Relaxed structures from a DFT study of interstitial Si near the interface of Si4O5N2 on Si(001)

They can include metastable forms and reference structures, such as a clean host or a free molecule. Learned potentials proposed many of the starting structures, and made any amorphous part.

A periodic cell (H6N22O54Si155), relaxed in r2SCAN:
237
Lattice="11.5491 0 0 0 11.5491 0 -0.5436 -0.5228 28.8671" pbc="T T T"
O 10.9 7.295 0.147
O 0.38 11.346 0.269
O 3.292 11.321 0.289
Si 9.285 3.845 0.54
Si 10.285 11.414 0.466
Si 2.196 3.558 0.635
O 5.139 6.021 0.561
Si 4.558 7.53 0.622
Si 4.933 11.248 0.597
Si 5.198 3.281 0.803
Si 9.448 7.449 0.975
Si 2.257 7.586 0.975
Si 1.833 11.347 1.084
Si 9.534 1.781 1.767
O 5.527 8.065 1.819
Si 9.526 9.58 1.924
Si 5.455 5.236 2.009
Si 1.772 5.527 1.985
Si 5.467 1.45 2.107
Si 1.82 1.82 2.198
Si 9.347 5.518 2.192
Si 1.797 9.418 2.341
Si 5.509 9.658 2.26
Si 7.563 1.71 3.226
Si 11.324 1.846 3.359
Si 7.366 5.604 3.386
Si 11.371 5.56 3.375
Si 7.592 9.648 3.356
Si 3.624 5.557 3.469
Si 11.312 9.448 3.469
Si 3.674 1.716 3.598
Si 3.661 9.56 3.708
Si 7.464 3.641 4.688
Si 7.47 7.606 4.671
Si 11.33 11.439 4.737
Si 7.555 -0.073 4.785
Si 11.324 3.696 4.784
Si 3.667 7.506 4.84
Si 11.322 7.492 4.764
Si 3.66 3.681 4.874
Si 3.609 11.441 5.02
Si 1.674 3.682 6.15
Si 9.379 3.683 6.112
Si 1.694 7.525 6.14
Si 5.61 7.546 6.147
Si 9.38 7.52 6.096
Si 5.613 3.664 6.164
Si 1.626 11.428 6.21
Si 5.627 11.42 6.185
Si 9.449 11.431 6.156
Si 1.638 1.801 7.529
Si 5.583 1.767 7.547
Si 9.407 1.782 7.531
Si 1.679 5.604 7.506
Si 5.616 5.61 7.506
Si 9.391 5.607 7.487
Si 1.664 9.464 7.491
Si 5.583 9.473 7.511
Si 9.416 9.464 7.471
Si 3.592 1.806 8.801
Si 3.632 5.586 8.818
Si 3.606 9.487 8.816
Si 7.489 1.745 8.909
Si 11.311 1.776 8.922
Si 7.514 5.596 8.895
Si 11.312 5.622 8.891
Si 7.508 9.47 8.864
Si 11.32 9.478 8.876
Si 3.535 -0.1 10.124
Si 3.586 7.532 10.134
Si 3.655 3.669 10.216
Si 7.497 3.664 10.247
Si 7.534 7.55 10.215
Si 11.329 7.58 10.247
Si 7.467 -0.185 10.277
Si 11.307 -0.165 10.283
Si 11.346 3.69 10.263
Si 5.527 7.464 11.423
Si 5.41 -0.138 11.47
Si 1.718 -0.154 11.629
Si 1.75 3.648 11.6
Si 5.574 3.616 11.596
Si 9.415 3.641 11.594
Si 1.722 7.535 11.601
Si 9.423 7.609 11.63
Si 9.392 -0.153 11.673
Si 5.118 9.393 12.603
Si 5.519 5.62 12.816
Si 9.469 5.609 12.828
Si 1.736 5.574 12.93
Si 5.581 1.66 13.016
Si 1.753 1.752 13.033
Si 9.46 1.766 13.046
Si 1.746 9.459 12.999
Si 9.437 9.51 13.089
Si 7.497 5.787 14.011
Si -0.22 5.437 14.238
Si 5.938 10.698 14.241
Si 3.68 5.638 14.276
Si -0.158 1.697 14.433
Si 7.525 1.716 14.394
Si 3.685 1.798 14.418
Si -0.149 9.437 14.376
Si 3.59 9.391 14.478
Si 7.909 9.677 14.893
Si 7.343 3.872 15.285
Si -0.117 7.375 15.505
Si 7.548 7.512 15.62
Si 3.62 3.792 15.734
Si -0.128 -0.237 15.818
Si 3.866 -0.136 15.769
Si -0.249 3.604 15.822
Si 3.735 7.43 15.834
Si 7.817 0.08 16.226
Si 9.094 3.857 16.754
Si 5.632 4.443 16.8
Si 9.511 7.065 16.771
Si 1.687 6.877 16.916
Si 1.836 0.123 17.022
H 1.869 1.627 17.017
Si 5.784 6.799 16.955
Si 1.717 4.362 17.062
Si 5.67 -0.016 17.349
N 9.342 5.415 17.42
Si 9.796 0.026 17.55
O 8.327 2.788 17.807
O 1.406 7.847 18.221
O 5.418 10.13 18.226
O 6.056 3.973 18.353
N 9.797 7.641 18.404
N 5.69 1.367 18.466
O 6.283 6.991 18.513
O 9.593 10.276 18.512
O 10.344 1.189 18.583
Si 6.929 2.63 18.638
O 2.009 3.708 18.55
Si 9.735 6.014 18.948
Si 1.887 -0.047 19.368
Si 9.437 8.95 19.42
O 11.168 5.456 19.46
O 3.451 8.679 19.55
N 3.603 -0.093 19.631
Si 4.466 9.95 19.558
Si 1.842 8.382 19.681
Si 4.579 1.331 19.82
Si 7.166 7.085 19.876
N 1.114 1.495 19.993
Si 1.973 3.053 20.041
N 7.838 8.688 19.993
Si 10.943 1.349 20.093
O 7.433 2.354 20.142
N 8.508 5.937 20.114
N 1.222 9.995 20.058
N 3.536 2.55 20.585
O 1.389 7.112 20.676
O 7.591 -0.282 20.802
Si 0.477 5.713 20.82
O 10.41 9.022 20.772
O 5.449 9.708 20.819
O 10.652 0.007 20.939
O 10.205 2.528 20.93
H 6.18 6.869 20.935
O 1.365 4.311 20.975
Si 7.055 9.76 21.061
Si -0.066 10.194 21.186
Si 7.082 1.2 21.254
N 5.404 1.164 21.376
Si 9.031 5.656 21.722
N 10.768 5.875 22.021
H 2.931 0.545 22.094
Si 3.912 1.632 22.091
O 8.635 4.169 22.219
Si 9.282 2.694 22.276
O 8.041 1.656 22.473
O 8.114 6.704 22.548
O 7.355 9.281 22.593
O 0.575 10.363 22.675
O 5.651 7.449 23.343
Si 7.243 7.827 23.303
O 10.204 2.486 23.574
O 3.96 2.073 23.66
H 1.234 4.699 23.743
Si 10.971 6.167 23.71
O 10.817 7.752 24.061
Si 1.019 10.898 24.163
H 7.078 4.386 24.306
N 0.869 5.462 24.299
O 3.227 8.099 24.316
O 2.525 -0.056 24.364
O 9.654 5.542 24.445
O 0.061 0.563 24.617
Si 4.71 7.52 24.66
Si 3.586 1.052 24.915
Si 10.496 1.68 24.938
N 7.84 7.753 24.907
N 7.111 4.954 25.142
N 0.881 9.497 25.13
O 4.601 6.03 25.335
Si 8.385 6.088 25.299
Si 10.909 8.764 25.332
O 4.918 0.279 25.41
O 9.789 9.924 25.4
Si 2.2 8.509 25.528
O 9.208 0.932 25.575
N 5.379 8.621 25.8
O 11.002 2.791 25.98
Si 1.349 5.556 25.954
Si 7.06 8.836 26.015
N 7.27 10.558 25.996
O 3.023 1.953 26.133
Si 5.73 5.146 26.134
O 1.809 7.085 26.199
Si 8.898 11.023 26.209
O 2.478 4.479 26.384
Si 5.935 -0.078 26.639
O 2.965 9.385 26.637
O 10.871 7.924 26.709
N 5.094 3.675 26.767
N 8.865 6.156 26.925
Si 3.4 3.294 27.002
N 0.005 5.266 26.998
Si 4.458 9.102 27.152
O 6.494 1.3 27.286
Si -0.392 3.627 27.343
O 6.285 6.04 27.384
Si 10.452 6.518 27.41
O 7.45 8.387 27.533
O 9.218 11.013 27.801
Si 6.078 2.758 27.9
Si 7.616 6.798 27.922
N 5.103 10.538 27.863
O 0.729 2.833 28.179
O 4.376 7.886 28.196
O 9.899 3.609 28.324
O 7.434 3.46 28.43
H 1.192 7.315 28.49
N 3.191 2.992 28.715

A periodic cell (H6N22O54Si155, charge -1, net moment 1 μB), relaxed in r2SCAN:
237
Lattice="11.5491 0 0 0 11.5491 0 -0.5436 -0.5228 28.8671" pbc="T T T"
O 10.909 7.292 0.144
O 0.395 11.333 0.263
O 3.305 11.305 0.288
Si 9.296 3.837 0.542
Si 10.299 11.403 0.468
Si 2.204 3.551 0.633
O 5.153 6.014 0.56
Si 4.573 7.524 0.623
Si 4.947 11.241 0.602
Si 5.207 3.276 0.804
Si 9.46 7.444 0.98
Si 2.273 7.577 0.984
Si 1.846 11.336 1.084
Si 9.55 1.77 1.764
O 5.557 8.062 1.805
Si 9.543 9.572 1.932
Si 5.472 5.23 2.01
Si 1.789 5.516 1.989
Si 5.484 1.444 2.104
Si 1.835 1.809 2.193
Si 9.363 5.511 2.193
Si 1.814 9.41 2.347
Si 5.53 9.651 2.263
Si 7.583 1.698 3.227
Si 11.341 1.83 3.354
Si 11.39 5.55 3.376
Si 7.385 5.594 3.39
Si 7.611 9.639 3.366
Si 3.644 5.546 3.473
Si 11.331 9.438 3.477
Si 3.691 1.705 3.596
Si 3.683 9.549 3.712
Si 7.492 3.628 4.689
Si 7.494 7.595 4.68
Si 11.354 11.43 4.744
Si 7.578 -0.081 4.793
Si 11.347 3.679 4.775
Si 3.692 7.495 4.846
Si 11.347 7.481 4.771
Si 3.687 3.667 4.875
Si 3.635 11.432 5.023
Si 1.696 3.659 6.14
Si 9.412 3.669 6.11
Si 1.721 7.514 6.148
Si 9.407 7.507 6.104
Si 5.643 3.647 6.165
Si 5.635 7.535 6.156
Si 1.653 11.417 6.217
Si 5.652 11.41 6.195
Si 9.475 11.424 6.165
Si 1.677 1.79 7.537
Si 9.442 1.777 7.541
Si 1.697 5.576 7.492
Si 5.645 5.591 7.505
Si 9.42 5.588 7.489
Si 1.704 9.456 7.502
Si 5.611 9.462 7.522
Si 9.453 9.454 7.476
Si 5.615 1.758 7.558
Si 3.628 1.788 8.818
Si 3.647 5.543 8.793
Si 3.642 9.471 8.838
Si 7.525 1.741 8.921
Si 11.351 1.765 8.931
Si 7.544 5.575 8.895
Si 11.344 5.613 8.893
Si 7.546 9.458 8.865
Si 11.359 9.469 8.884
Si 3.617 7.478 10.1
Si 3.616 -0.115 10.157
Si 3.686 3.656 10.228
Si 7.583 7.531 10.203
Si -0.172 -0.173 10.297
Si -0.178 3.684 10.27
Si 7.499 3.656 10.27
Si -0.171 7.57 10.256
Si 7.547 11.352 10.276
Si 5.566 7.444 11.369
Si 5.524 -0.153 11.489
Si 1.788 -0.163 11.645
Si 1.775 3.648 11.608
Si 5.581 3.599 11.643
Si 9.432 3.636 11.595
Si 1.783 7.533 11.603
Si 9.466 7.601 11.62
Si 9.459 -0.167 11.673
Si 4.692 9.342 12.293
Si 5.534 5.641 12.81
Si 9.488 5.606 12.827
Si 1.76 5.581 12.934
Si 1.751 1.753 13.037
Si 9.456 1.758 13.042
Si 1.999 9.453 13.011
Si 5.578 1.603 13.061
Si 9.497 9.492 13.08
Si 7.514 5.783 14.009
Si 5.728 10.485 14.038
Si -0.202 5.445 14.239
Si 3.7 5.703 14.288
Si -0.048 9.431 14.335
Si -0.169 1.697 14.427
Si 7.517 1.704 14.393
Si 3.662 1.818 14.442
Si 7.768 9.661 14.707
Si 3.654 9.531 14.768
Si 7.349 3.861 15.268
Si -0.097 7.388 15.502
Si 7.558 7.527 15.592
Si 3.617 3.834 15.729
Si -0.186 -0.254 15.795
Si -0.246 3.609 15.818
Si 3.66 0.005 15.94
Si 3.749 7.462 15.913
Si 7.72 0.035 16.158
Si 9.089 3.861 16.744
Si 5.644 4.447 16.785
Si 9.519 7.076 16.758
Si 5.807 6.795 16.947
Si 1.684 6.877 16.935
Si 1.656 0.3 17.089
H 1.449 1.779 17.142
Si 1.709 4.376 17.071
Si 5.6 -0.005 17.323
N 9.332 5.424 17.412
Si 9.722 0.007 17.514
O 8.328 2.793 17.81
O 1.377 7.85 18.239
O 5.387 10.139 18.221
O 6.055 3.973 18.345
N 9.789 7.643 18.404
N 5.678 1.368 18.465
O 6.3 6.979 18.509
O 9.547 10.267 18.498
O 10.298 1.158 18.57
Si 6.922 2.628 18.626
O 1.998 3.724 18.568
Si 9.727 6.016 18.939
Si 1.85 -0.023 19.39
Si 9.417 8.948 19.414
O 11.159 5.46 19.463
N 3.572 -0.084 19.63
O 3.429 8.687 19.562
Si 4.442 9.96 19.552
Si 1.82 8.393 19.689
Si 4.56 1.337 19.808
Si 7.162 7.077 19.876
N 1.073 1.517 20.029
N 7.823 8.682 20.003
Si 10.899 1.347 20.076
O 7.417 2.354 20.138
Si 1.948 3.063 20.052
N 8.506 5.934 20.116
N 1.203 10.005 20.072
N 3.513 2.551 20.589
O 1.373 7.125 20.693
O 7.576 -0.283 20.809
Si 0.466 5.723 20.82
O 10.388 9.027 20.771
O 5.429 9.716 20.813
O 10.621 0.011 20.939
O 10.159 2.527 20.915
H 6.175 6.855 20.934
O 1.355 4.326 20.993
Si 7.034 9.759 21.057
Si 7.061 1.2 21.246
Si -0.093 10.201 21.186
N 5.383 1.164 21.368
Si 9.026 5.654 21.721
N 10.759 5.875 22.025
H 2.913 0.543 22.097
Si 3.895 1.629 22.083
O 8.624 4.173 22.233
Si 9.256 2.691 22.271
O 8.009 1.661 22.474
O 8.114 6.704 22.552
O 7.333 9.282 22.595
O 0.545 10.37 22.68
O 5.649 7.437 23.346
Si 7.238 7.826 23.301
O 10.187 2.469 23.565
O 3.953 2.067 23.656
H 1.266 4.732 23.72
Si 10.969 6.165 23.709
O 10.813 7.75 24.059
Si 1.012 10.899 24.162
H 7.08 4.391 24.303
N 0.87 5.463 24.297
O 3.228 8.094 24.317
O 2.52 -0.06 24.365
O 9.658 5.54 24.453
O 0.062 0.566 24.628
Si 4.71 7.515 24.663
Si 3.585 1.047 24.911
Si 10.49 1.679 24.935
N 7.84 7.753 24.905
N 7.114 4.954 25.142
N 0.882 9.494 25.127
O 4.603 6.026 25.342
Si 8.387 6.09 25.299
Si 10.91 8.761 25.329
O 4.917 0.273 25.407
O 9.792 9.922 25.398
Si 2.201 8.507 25.527
O 9.206 0.929 25.579
N 5.38 8.619 25.799
O 10.996 2.794 25.974
Si 1.355 5.553 25.951
Si 7.06 8.833 26.015
N 7.273 10.554 25.996
O 3.028 1.951 26.131
Si 5.735 5.144 26.138
O 1.815 7.082 26.2
Si 8.9 11.018 26.212
O 2.485 4.476 26.381
Si 5.936 -0.083 26.636
O 2.967 9.386 26.634
O 10.877 7.922 26.706
N 5.101 3.672 26.767
N 8.869 6.157 26.925
Si 3.407 3.291 27.002
N 0.009 5.264 26.993
Si 4.459 9.099 27.153
O 6.496 1.296 27.28
Si -0.387 3.625 27.34
O 6.293 6.037 27.386
Si 10.457 6.515 27.408
O 7.451 8.384 27.533
O 9.228 11.001 27.801
Si 6.085 2.753 27.901
Si 7.623 6.797 27.927
N 5.109 10.533 27.861
O 0.74 2.833 28.17
O 4.374 7.878 28.19
O 9.908 3.608 28.323
O 7.447 3.449 28.425
H 1.21 7.303 28.497
N 3.201 2.986 28.712

A periodic cell (H6N22O54Si155, charge -1, net moment 1 μB), relaxed in r2SCAN:
237
Lattice="11.5491 0 0 0 11.5491 0 -0.5436 -0.5228 28.8671" pbc="T T T"
O 10.905 7.288 0.143
O 0.396 11.324 0.266
O 3.304 11.298 0.295
Si 9.288 3.828 0.539
Si 10.3 11.393 0.469
Si 2.201 3.546 0.641
O 5.152 6.01 0.568
Si 4.57 7.519 0.632
Si 4.946 11.236 0.609
Si 5.201 3.272 0.808
Si 9.46 7.434 0.988
Si 2.271 7.57 0.999
Si 1.844 11.33 1.092
Si 9.537 1.761 1.751
O 5.558 8.059 1.809
Si 9.547 9.563 1.942
Si 5.473 5.223 2.018
Si 1.792 5.508 2.008
Si 5.482 1.439 2.105
Si 1.831 1.805 2.201
Si 9.374 5.496 2.201
Si 5.531 9.646 2.273
Si 1.815 9.407 2.36
Si 7.581 1.686 3.224
Si 11.32 1.831 3.339
Si 11.395 5.539 3.403
Si 7.391 5.582 3.396
Si 7.614 9.63 3.375
Si 3.65 5.536 3.488
Si 11.332 9.434 3.493
Si 3.693 1.694 3.6
Si 3.684 9.543 3.725
Si 7.499 3.611 4.689
Si 7.506 7.584 4.687
Si 11.338 11.445 4.733
Si 11.349 3.655 4.794
Si 11.359 7.478 4.794
Si 7.568 11.461 4.804
Si 3.695 3.65 4.884
Si 3.691 7.488 4.858
Si 3.622 11.426 5.036
Si 9.408 3.679 6.13
Si 9.414 7.513 6.124
Si 1.708 3.608 6.15
Si 5.657 3.619 6.167
Si 1.734 7.493 6.178
Si 5.644 7.519 6.156
Si 1.624 11.429 6.205
Si 5.638 11.394 6.216
Si 9.469 11.428 6.168
Si 9.454 1.779 7.548
Si 1.737 5.531 7.492
Si 5.705 5.57 7.488
Si 9.436 5.604 7.52
Si 5.633 9.432 7.536
Si 1.681 9.468 7.485
Si 9.447 9.469 7.494
Si 5.618 1.741 7.582
Si 1.724 1.757 7.582
Si 3.735 5.444 8.761
Si 3.631 9.512 8.79
Si 3.673 1.717 8.908
Si 7.537 1.749 8.926
Si 11.369 1.774 8.934
Si -0.166 5.618 8.892
Si 7.553 5.615 8.93
Si 7.545 9.487 8.901
Si 11.355 9.495 8.889
Si 2.716 7.373 9.445
Si 3.703 3.628 10.242
Si -0.159 7.588 10.242
Si -0.175 -0.151 10.3
Si 7.532 -0.16 10.318
Si -0.167 3.695 10.268
Si 7.535 3.674 10.26
Si 7.558 7.574 10.253
Si 3.669 11.331 10.303
Si 3.799 8.709 11.143
Si 1.785 3.663 11.607
Si 5.613 3.681 11.612
Si 9.452 3.658 11.604
Si 9.471 7.638 11.608
Si 1.756 -0.154 11.683
Si 5.59 -0.174 11.677
Si 9.467 -0.147 11.68
Si 1.693 7.586 11.692
Si 5.746 7.692 11.727
Si 9.497 5.641 12.817
Si 5.556 5.681 12.847
Si 1.792 5.586 12.94
Si 1.755 1.773 13.045
Si 5.586 1.764 13.011
Si 9.458 1.777 13.047
Si 1.823 9.495 13.096
Si 9.473 9.513 13.086
Si 5.73 9.559 13.199
Si 7.542 5.787 14.037
Si -0.191 5.475 14.224
Si 3.714 5.694 14.303
Si -0.169 1.735 14.435
Si 7.502 1.744 14.385
Si 3.689 1.827 14.425
Si -0.137 9.47 14.425
Si 3.754 9.485 14.526
Si 7.634 9.687 14.588
Si 7.359 3.878 15.287
Si -0.106 7.395 15.517
Si 7.557 7.57 15.584
Si 3.634 3.824 15.739
Si -0.192 -0.194 15.827
Si 3.749 -0.078 15.82
Si -0.241 3.645 15.818
Si 3.753 7.501 15.868
Si 7.66 0.033 16.095
Si 9.091 3.878 16.75
Si 5.646 4.464 16.792
Si 9.509 7.099 16.762
Si 5.802 6.817 16.932
Si 1.702 6.898 16.916
Si 1.755 0.208 17.023
H 1.743 1.706 17.056
Si 1.724 4.394 17.056
Si 5.598 -0.012 17.312
N 9.307 5.448 17.41
Si 9.693 0.009 17.497
O 8.326 2.797 17.803
O 1.384 7.86 18.225
O 5.381 10.139 18.217
O 6.054 3.98 18.35
N 5.666 1.37 18.441
N 9.788 7.657 18.408
O 1.995 3.733 18.55
O 6.292 6.996 18.499
O 9.498 10.27 18.476
O 10.248 1.156 18.565
Si 6.918 2.628 18.614
Si 9.716 6.029 18.938
Si 1.855 -0.031 19.354
Si 9.4 8.959 19.413
O 11.147 5.461 19.453
N 3.571 -0.083 19.62
O 3.425 8.688 19.563
Si 4.439 9.961 19.551
Si 1.816 8.394 19.679
Si 4.553 1.34 19.795
Si 7.149 7.08 19.872
N 1.061 1.51 19.963
Si 1.938 3.06 20.027
N 7.811 8.684 20.007
N 1.194 10.01 20.048
Si 10.885 1.347 20.056
O 7.413 2.342 20.123
N 8.496 5.94 20.113
N 3.498 2.547 20.575
O 1.363 7.123 20.678
O 7.569 -0.286 20.812
Si 0.456 5.719 20.81
O 10.379 9.043 20.762
O 5.421 9.72 20.815
O 10.623 0.018 20.933
O 10.164 2.528 20.91
H 6.159 6.852 20.925
O 1.34 4.316 20.974
Si 7.026 9.758 21.065
Si 7.056 1.2 21.24
Si -0.092 10.208 21.176
N 5.376 1.172 21.353
Si 9.018 5.658 21.717
N 10.753 5.876 22.018
H 2.903 0.541 22.084
Si 3.885 1.627 22.074
O 8.621 4.173 22.222
Si 9.256 2.692 22.266
O 8.006 1.665 22.464
O 8.105 6.706 22.548
O 7.324 9.281 22.6
O 0.553 10.366 22.667
O 5.642 7.434 23.349
Si 7.231 7.824 23.306
O 3.949 2.059 23.647
O 10.179 2.47 23.564
H 1.252 4.719 23.724
Si 10.963 6.162 23.706
O 10.809 7.748 24.053
Si 1.011 10.894 24.155
H 7.075 4.383 24.308
N 0.862 5.457 24.295
O 3.224 8.091 24.318
O 2.518 -0.063 24.359
O 9.649 5.539 24.448
O 0.056 0.561 24.61
Si 4.705 7.512 24.668
Si 3.582 1.044 24.909
Si 10.488 1.675 24.932
N 7.834 7.749 24.909
N 7.107 4.951 25.143
N 0.878 9.49 25.121
O 4.597 6.022 25.344
Si 8.381 6.086 25.302
Si 10.905 8.758 25.325
O 4.914 0.271 25.409
O 9.786 9.918 25.388
Si 2.196 8.503 25.528
O 9.207 0.924 25.58
N 5.375 8.614 25.805
O 11.005 2.785 25.971
Si 1.347 5.548 25.951
Si 7.055 8.828 26.023
N 7.269 10.55 26
O 3.023 1.95 26.125
Si 5.729 5.14 26.142
O 1.805 7.078 26.197
Si 8.898 11.012 26.212
O 2.477 4.472 26.38
Si 5.931 -0.086 26.641
O 2.961 9.381 26.636
O 10.87 7.917 26.7
N 5.094 3.668 26.768
N 8.864 6.152 26.927
Si 3.4 3.287 27.003
N 0.001 5.258 26.991
Si 4.452 9.094 27.159
O 6.492 1.294 27.282
Si -0.392 3.618 27.34
O 6.287 6.035 27.387
Si 10.452 6.511 27.408
O 7.448 8.378 27.539
O 9.235 10.985 27.797
Si 6.078 2.751 27.905
Si 7.619 6.789 27.933
N 5.103 10.528 27.864
O 0.733 2.834 28.179
O 4.365 7.874 28.195
O 9.893 3.592 28.309
O 7.435 3.457 28.426
H 1.207 7.289 28.511
N 3.195 2.982 28.713

A periodic cell (H6N22O54Si155, charge -2), relaxed in r2SCAN:
237
Lattice="11.5491 0 0 0 11.5491 0 -0.5436 -0.5228 28.8671" pbc="T T T"
O 10.914 7.298 0.144
O 0.403 11.342 0.261
O 3.313 11.313 0.285
Si 9.301 3.841 0.542
Si 10.308 11.408 0.474
Si 2.211 3.561 0.639
O 5.157 6.024 0.557
Si 4.58 7.534 0.624
Si 4.954 11.25 0.607
Si 5.214 3.284 0.81
Si 9.465 7.455 0.983
Si 2.283 7.593 0.983
Si 1.855 11.346 1.085
Si 9.557 1.777 1.764
O 5.57 8.073 1.799
Si 9.552 9.582 1.938
Si 5.48 5.241 2.011
Si 1.801 5.531 1.982
Si 5.492 1.452 2.109
Si 1.845 1.819 2.195
Si 9.37 5.519 2.188
Si 5.54 9.66 2.267
Si 1.824 9.423 2.35
Si 7.593 1.708 3.231
Si 11.351 1.841 3.352
Si 7.394 5.604 3.389
Si 11.403 5.567 3.359
Si 7.62 9.648 3.372
Si 3.653 5.558 3.471
Si 11.342 9.448 3.48
Si 3.698 1.715 3.601
Si 3.693 9.558 3.716
Si 7.505 3.64 4.688
Si 7.506 7.601 4.684
Si 11.364 11.442 4.744
Si 7.59 -0.07 4.799
Si 11.364 3.703 4.755
Si 3.702 7.503 4.849
Si 11.361 7.487 4.766
Si 3.697 3.681 4.875
Si 3.645 11.442 5.028
Si 1.699 3.679 6.131
Si 9.44 3.695 6.091
Si 1.729 7.52 6.149
Si 9.425 7.512 6.102
Si 9.49 -0.111 6.168
Si 5.655 3.661 6.162
Si 5.646 7.542 6.16
Si 1.662 11.429 6.22
Si 5.663 11.423 6.2
Si 1.68 1.814 7.526
Si 9.477 1.811 7.518
Si 1.709 5.585 7.501
Si 5.657 5.598 7.512
Si 9.435 5.597 7.493
Si 1.711 9.461 7.5
Si 5.622 9.471 7.523
Si 9.473 9.458 7.47
Si 5.63 1.776 7.556
Si 3.629 1.823 8.797
Si 3.659 5.547 8.804
Si 3.648 9.482 8.834
Si 7.569 1.788 8.882
Si 11.367 1.772 8.938
Si 7.559 5.579 8.9
Si 11.355 5.624 8.906
Si 7.568 9.459 8.851
Si 11.372 9.474 8.893
Si 3.621 -0.079 10.111
Si 3.628 7.487 10.102
Si 7.614 -0.151 10.19
Si 3.713 3.661 10.246
Si 7.587 7.534 10.203
Si -0.147 -0.169 10.311
Si -0.168 3.69 10.28
Si 7.489 3.665 10.284
Si -0.161 7.58 10.279
Si 5.587 -0.141 11.319
Si 5.573 7.464 11.371
Si 1.826 -0.172 11.648
Si 1.789 3.648 11.617
Si 9.431 3.639 11.597
Si 1.803 7.543 11.617
Si 9.462 7.612 11.633
Si 9.467 -0.171 11.666
Si 5.588 3.53 11.695
Si 4.787 9.434 12.21
Si 5.525 5.633 12.798
Si 9.481 5.609 12.835
Si 1.764 5.584 12.944
Si 1.755 1.744 13.039
Si 9.451 1.753 13.037
Si 2.156 9.453 13.01
Si 5.574 1.399 13.115
Si 9.484 9.499 13.106
Si 7.499 5.775 14.014
Si 5.608 10.374 14.121
Si -0.205 5.442 14.244
Si 3.7 5.713 14.306
Si -0.002 9.423 14.306
Si -0.176 1.679 14.421
Si 7.516 1.681 14.4
Si 3.656 1.787 14.457
Si 7.714 9.658 14.72
Si 3.612 9.511 14.962
Si 7.332 3.842 15.262
Si -0.105 7.388 15.506
Si 7.541 7.519 15.603
Si 3.599 3.822 15.728
Si -0.206 -0.278 15.789
Si -0.261 3.589 15.811
Si 3.59 0.029 16.018
Si 3.705 7.426 15.998
Si 7.702 0.023 16.172
Si 9.073 3.845 16.742
Si 5.628 4.428 16.785
Si 9.507 7.06 16.755
Si 1.643 6.828 16.968
Si 5.79 6.772 16.96
Si 1.586 0.343 17.121
Si 1.681 4.348 17.078
H 1.288 1.802 17.207
Si 5.576 -0.008 17.329
N 9.323 5.405 17.419
Si 9.706 -0.003 17.517
O 8.318 2.785 17.823
O 5.378 10.133 18.236
O 1.342 7.814 18.271
O 6.041 3.96 18.351
N 9.777 7.626 18.409
N 5.673 1.356 18.488
O 6.295 6.952 18.525
O 9.554 10.254 18.51
O 10.281 1.143 18.588
Si 6.911 2.619 18.636
O 1.979 3.7 18.581
Si 9.719 6.001 18.941
Si 1.833 -0.032 19.403
Si 9.412 8.933 19.415
O 11.149 5.448 19.478
N 3.556 -0.097 19.646
O 3.414 8.674 19.574
Si 4.428 9.948 19.557
Si 1.806 8.377 19.702
Si 4.548 1.323 19.817
Si 7.158 7.065 19.882
N 7.816 8.673 20.007
Si 10.884 1.332 20.09
N 1.058 1.505 20.064
Si 1.933 3.048 20.066
N 8.502 5.923 20.127
N 1.192 9.991 20.088
O 7.404 2.355 20.155
N 3.501 2.539 20.602
O 1.368 7.113 20.723
O 7.563 -0.289 20.814
Si 0.46 5.712 20.829
O 10.378 9.01 20.782
O 5.418 9.702 20.821
O 10.144 2.514 20.928
H 6.179 6.849 20.95
O 10.605 -0.003 20.959
O 1.348 4.316 21.01
Si 7.024 9.751 21.055
Si -0.106 10.187 21.194
Si 7.048 1.194 21.252
N 5.371 1.151 21.383
Si 9.022 5.645 21.727
N 10.753 5.864 22.035
H 2.904 0.533 22.115
Si 3.883 1.622 22.091
O 8.614 4.167 22.249
Si 9.241 2.682 22.28
O 7.995 1.652 22.486
O 8.116 6.695 22.568
O 7.328 9.277 22.595
O 0.537 10.359 22.69
Si 7.238 7.823 23.302
O 5.648 7.432 23.352
O 10.173 2.469 23.575
O 3.941 2.069 23.664
H 1.294 4.765 23.709
Si 10.967 6.163 23.713
O 10.81 7.75 24.06
Si 1.01 10.896 24.164
H 7.083 4.396 24.307
N 0.87 5.466 24.303
O 3.227 8.095 24.322
O 2.517 -0.063 24.379
O 9.662 5.539 24.47
O 0.06 0.565 24.628
Si 4.711 7.519 24.668
Si 3.582 1.048 24.917
Si 10.492 1.68 24.939
N 7.839 7.756 24.908
N 7.114 4.959 25.146
N 0.882 9.492 25.134
Si 8.388 6.094 25.305
Si 10.909 8.761 25.329
O 4.918 0.276 25.409
O 4.603 6.031 25.35
O 9.792 9.923 25.399
Si 2.202 8.509 25.534
O 9.212 0.931 25.593
N 5.381 8.628 25.798
O 11.011 2.792 25.975
Si 1.358 5.556 25.955
Si 7.061 8.838 26.015
N 7.275 10.559 25.996
O 3.031 1.951 26.141
Si 5.737 5.148 26.144
O 1.821 7.084 26.208
Si 8.903 11.019 26.218
O 2.487 4.477 26.382
Si 5.938 -0.077 26.637
O 2.97 9.391 26.636
O 10.878 7.922 26.706
N 5.104 3.675 26.768
N 8.869 6.162 26.93
Si 3.411 3.293 27.007
N 0.011 5.267 26.994
Si 4.463 9.107 27.155
O 6.499 1.302 27.278
Si -0.38 3.626 27.341
O 6.296 6.043 27.389
Si 10.459 6.517 27.411
O 7.451 8.391 27.533
O 9.232 10.995 27.805
Si 6.088 2.758 27.905
Si 7.625 6.805 27.933
N 5.113 10.54 27.862
O 0.747 2.84 28.173
O 4.382 7.883 28.186
O 9.909 3.606 28.314
O 7.452 3.454 28.422
H 1.219 7.322 28.496
N 3.208 2.993 28.715
